DFT results

According to HSE06 on r2SCAN geometries, a Ga atom (neighbours O at 1.90, 1.92, 1.97 and 2.07 Å; nearest metal In at 3.11 Å; 1.79 Å from the defect) with the most spin in its sphere at an O vacancy (charge +1; the missing O was bonded to 3 Ga; nearest metals Ga at 1.8 Å, Ga at 2.1 Å, Ga at 3.0 Å, Zn at 3.1 Å and Ga at 3.5 Å) in amorphous mixed oxide of indium, gallium and zinc in the atomic proportions 1:4:1 (remark: a learned potential made the glass; this form is never the stable one in HSE06) has a net s spin on the atom (in its PAW sphere) of 0.132 electrons, a net p spin on the atom (in its PAW sphere) of 0.107 electrons and a net d spin on the atom (in its PAW sphere) of 0.008 electrons.

According to HSE06 on r2SCAN geometries, an O atom (neighbours Zn at 1.97 Å (which has 3 O), In at 2.16 Å (6 O), In at 2.22 Å (6 O), In at 2.34 Å (4 O); 2.93 Å from the defect) at an O vacancy with one H 4.1 Å away (charge 0; as H on metal; the missing O was bonded to 1 In, 1 Ga and 1 Zn; the metals nearest to the vacant site are In at 2.2 Å, Zn at 2.3 Å, In at 2.5 Å, Zn at 2.5 Å and Zn at 3.2 Å) in a-InGaZnO$_4$ (cooling rate 3 K/ps) (remark: a learned potential made the glass; the structure isn't a minimum in HSE06; it may ionize in a larger cell; this form is never the stable one in HSE06) has a net s spin on the atom (in its PAW sphere) of 0.010 electrons and a net p spin on the atom (in its PAW sphere) of 0.032 electrons.